First-principles data

Formula & System & Method & Remark & Intrinsic activation energy (adsorbed state to transition state) [eV] & E$_{TS}$ relative to the separated reactants [eV] & Reverse barrier from the adsorbed products [eV] \\
\hline
(101) surface of α-cristobalite SiO$_2$ with 4.9 Q³ silanols per nm² & reaction O-WF5* + tBuOH → O-WF4(OtBu)* + HF (co-reactant's ligand exchange; following O-H* + WF6 → O-WF5* + HF; the grafted W is bonded to one O of the surface), 1.63 nm² cell & HSE06-D3(BJ)//r2SCAN+rVV10 & r2SCAN+rVV10 missed its lab check on barriers; a higher saddle may lie on the way & 1.26 & 0.26 & 0.88 \\